## GeSe2, sheet, +0.8% biaxial strain in its plane
GGA-PBE results
energy relative to the unstrained structure: 0.347 meV/atom
average in-plane stress (tensile positive): 0.564 N/m

## hexagonal close-packed Ti, (0001)-plane biaxial strain: -2.4%
GFN1-xTB (tight binding) results
energy relative to the unstrained structure: 17.78 meV/atom
average of the two in-plane principal stresses (tension taken as positive): -7.122 GPa